Computed values

1. CH2CH2I adsorbed on Ir(111) precovered with 3.1 acac per nm², 1.61 nm² cell, acac: acetylacetonate: RPBE//rev-vdW-DF2 (remark: the same calculation in rev-vdW-DF2 missed its lab check on clean surfaces; the layer rearranges into a higher form than its reference, and a lower one may exist; an adsorbed state may be short-lived; the layer has a lower arrangement that the search missed; the search may have missed a lower arrangement of the layer) formation energy (against CH4(g), HI(g) and H2(g)) 3.07 eV
2. extra hydrogen atom in an interstitial position near the Al$_2$O$_3$/SiC(0001) boundary (4H polytype), 4.6 Å into the amorphous Al2O3 from interface 2, the C face, (000-1), of 4H-SiC against Al2O3, bonded to 1 O at charge +1, bonded to 1 O at charge -1, Fermi level at the VBM of 4H-SiC, against H2 molecules: r2SCAN (remark: one site in one model; not converged with the cell's size; not checked against measurements) formation energy (charge +1) 0.01 eV
3. CH3CCH2N(CH3)CH3 adsorbed on Al-terminated NiAl(100): r2SCAN+rVV10//rev-vdW-DF2 (remark: the same calculation in rev-vdW-DF2 missed its lab check) formation energy (against CH4(g), NH3(g) and H2(g)) 3.28 eV
4. Y substituting for Hf near the a-HfO$_2$/a-SiO$_2$ interface, 0.1 Å into the amorphous HfO2 from interface 2, at a site bonded to 7 O, Fermi level at the VBM of amorphous HfO2, against hcp Y and hcp Hf: HISS (remark: one site in one model; a hybrid's energy for a metal is a doubtful reference; not checked against measurements) formation energy (charge -1) 3.37 eV